Computed values

crystal	symmetry	case	method	cleavage energy Ecl [J/m2]
monoclinic MnC2O6	#14	ultrathin sheet, number of layers: 1	PET-OMat-S+D3(BJ) (machine-learned potential)	0.1